At the r2SCAN+rVV10 level, Ir$_4$Li$_5$Rh in P$\bar{6}$m2, hexagonal shows a difference between the highest and the lowest plasma frequency of 8.69 eV.

At the r2SCAN+rVV10 level, Bi$_5$Nd$_{10}$O$_{11}$ in I4/m, tetragonal shows a difference between the highest and the lowest plasma frequency of 1.99 eV.

According to r2SCAN+rVV10, BiTe$_4$Y$_4$ in P$\bar{3}$m1, trigonal has a difference between the highest and the lowest plasma frequency of 2.33 eV.